Calculated properties

formula & symmetry & system & functional & remark & result \\
\hline
GaIn$_{3}$Te$_{2}$Se$_{2}$ & P3m1, #156 & - & HSE06@PBE & - & computed widest gap near the Fermi level 0.646 eV; computed gap between filled and empty levels 0.646 eV \\
Au$_{4}$Mn & I4/m, #87 & - & DFT-PBEsol & - & volume 16.4 Å³ per atom \\
ZrSb & - & (001)-oriented slab, about 8 Å thick, with Pb for the outermost Sb & DFT-r2SCAN & - & density of states within about 0.2 eV of the Fermi level 0.761 states/eV per atom \\
AsPS$_{3}$ & P2$_{1}$/c, #14 & - & PBE+D3(BJ) & - & lattice constant a 4.140 Å; lattice constant b 9.398 Å; lattice constant c 11.80 Å \\
(010)-oriented Al$_{5}$ScN$_{6}$ surface & C2/m, #12 & 13.2 Å film & vdW-DF-cx & - & ionization potential 4.79 eV \\
Zn$_{2}$Cd$_{2}$Se$_{3}$Te & Pmm2, #25 & phosphorus-on-selenium substitution (site 2 of 2), 1 in 12 & BLYP & - & computed widest gap near the Fermi level 0.590 eV; computed gap between filled and empty levels 0.000 eV \\
(110)-oriented IrLaP surface & I4$_{1}$md, #109 & 7.3 Å film & DFT-r2SCAN & - & density of states within about 0.2 eV of the Fermi level 0.440 states/eV per atom \\
(10-10)-oriented Nb$_{2}$CN surface & R-3m, #166 & 4.5 Å film & DFT-PBEsol & - & work function 4.26 eV \\
(100)-oriented TiNbO$_{4}$ surface & I-4m2, #119 & 3.9 Å film & HSE03 & - & computed band gap 0.00 eV \\
WTaS$_{4}$ & Cm, #8 & free-standing 2D crystal, 3 layers & rev-vdW-DF2 & - & cleavage energy 0.51 J/m² \\
(010)-oriented In$_{3}$PAsSb surface & Imm2, #44 & 6.6 Å film & PBE+D3(BJ) & - & ionization potential 4.68 eV \\
WNbS$_{2}$Se$_{2}$ & Cm, #8 & - & DFT-PBE & doubtful: it includes the strain energy of another functional's geometry & energy of formation -0.80 eV per atom \\